DFT results

Crystal & Functional & Remark & Barrier to interstitial diffusion of C along [310] [eV] & Barrier to interstitial diffusion of C along [$\bar{1}$30] [eV] \\
\hline
C diffusion along the Σ5 (001) twist grain boundary in bcc Mo & r2SCAN & this method missed its lab check & 1.94 & 1.94 \\